Computed values

- CdBaS2 in Pnma, No. 62: G0W0 with the Wannier-Mott model (from r²SCAN) (remark: with the binding by the Wannier-Mott model) calculated optical energy gap from BSE on top of G0W0 2.91 eV
- celestine (SrSO4): G0W0 with the Bethe-Salpeter equation (from r²SCAN) calculated optical energy gap from BSE on top of G0W0 8.76 eV, lowest direct excitonic transition energy from G₀W₀ and the Bethe–Salpeter equation 8.84 eV, calculated excitonic binding energy entering the optical bandgap 0.88 eV